First-principles data

PET-OMAD-S (machine-learned potential) predicts that AlScMgO₄ [R3m, #160] has a lowest zone-centre optic mode frequency (negative when imaginary) of 137.5 cm⁻¹. r2SCAN+D3(BJ) gives Ga7AlP8 [P-4m2] an electron effective mass m* of 0.33 m_e.